Calculated properties

Formula, Symmetry, Case, Theory, Remark, E_form [eV]
CdHg2Te3, P3m1, "neutral Cd vacancy, 24-atom cell, from the pure elements", PET-OMAD-S (machine-learned potential), -, 2.15
SnSi2Ge3, "I-4m2, #119", "neutral Si_i, 54-atom host supercell, chemical potentials taken from the elemental phases", GGA-PBEsol, doubtful, 2.65
In4GaSc3N8, P3m1, "neutral In-on-Sc antisite (site 2 of 3), 48-atom cell, from the pure elements", rev-vdW-DF2, doubtful: it includes the strain energy of another functional's geometry, 4.00
Ti-Nb-Ru-Al compound TiNbRu4Al2, "R-3m, #166", "neutral Vac_Al, 32-atom host supercell, chemical potentials taken from the elemental phases", GGA-PBE, -, 4.93
Pd, Fm-3m, "neutral Pd interstitial, 27-atom cell, from the pure elements", PET-OMat-S (machine-learned potential), -, 5.29
Ti, Fm-3m, "neutral N interstitial, 27-atom cell, from the pure elements", BLYP, doubtful: it includes the strain energy of another functional's geometry, -4.03
PbGeO3, R3c, "neutral Pb vacancy, 30-atom cell, from the pure elements", DFT-LDA, doubtful: it includes the strain energy of another functional's geometry, 4.97
Hf2TiCN2, "P3m1, #156", "neutral Vac_N (next to 6 Hf), 24-atom host supercell, chemical potentials taken from the elemental phases", r2SCAN meta-GGA, -, 3.93
Cd3S2Se, P3m1, "neutral S vacancy (site 2 of 2), 24-atom cell, from the pure elements", GGA-PBEsol, doubtful: it includes the strain energy of another functional's geometry, 3.01
GeSi2, "Cm, #8", "neutral Ge_i, supercell of 36 atoms, under germanium-rich conditions", GGA-PBEsol, doubtful, 2.70
FeSi-type manganese silicide, -, "neutral Vac_Si, supercell of 32 atoms, under manganese-rich conditions", GGA-PBEsol, -, 2.35
MoCoSi (molybdenum cobalt silicide), "F-43m, #216", "neutral H_i, 24-atom host supercell, chemical potentials taken from the elemental phases", MACE-MPA-0 (machine-learned potential), -, 0.92
ordered Sn0.25Ge0.125Si0.625, "Cmm2, #35", "neutral Vac_Sn, 32-atom host supercell, chemical potentials taken from the elemental phases", MACE-MPA-0 (machine-learned potential), -, 1.64
ordered Ge0.75Si0.25O2, "Immm, #71", "neutral Vac_O (site 1 of 3), 36-atom host supercell, chemical potentials taken from the elemental phases", SevenNet-0 (machine-learned potential), -, 4.70
In2Ga3AlN6 (indium gallium aluminum nitride), "Pm, #6", "neutral In_Ga (site 1 of 3), 24-atom host supercell, chemical potentials taken from the elemental phases", PET-OMat-S (machine-learned potential), -, 1.29
CoSi2 (cobalt disilicide), "I4/mmm, #139", "neutral C_i, 24-atom supercell at -1.2% equibiaxial strain parallel to (001), Si-rich growth conditions", SCAN, doubtful: it includes the strain energy of another functional's geometry, 3.15